Calculated properties

Formula & Space group & Case & Functional & Remark & Result & expt. \\
\hline
B1 ZrC & - & pressure: 10 GPa & DFT-LDA & without LO-TO splitting & top zone-centre optical mode 482 cm^-1 & ZrC (Fm-3m) at ambient pressure: zone-centre TO phonon 13 THz (zone-centre optical mode, TO and LO not distinguished) \\
Al₄Ga₃PAs₆ & #8 & -1% equibiaxial strain in (100) & GGA-PBE & - & strain energy per atom 2.282 meV per atom; direction-averaged in-plane stress σip (positive for tension) -1.534 GPa & - \\
ZrRu₃C (zirconium ruthenium carbide) & #221 & pressure: 6 GPa & GGA-PBE & - & mean density of states in a window of roughly ±0.2 eV centred on EF 0.284 states/eV per atom & - \\
Ni₃PtGeSi₃ & #6 & under uniaxial strain of +1% in the [100] direction & GGA-PBEsol & - & longest Ni–X distance (X = first-shell neighbor) 2.801 Å; average Poisson strain -0.390 % & - \\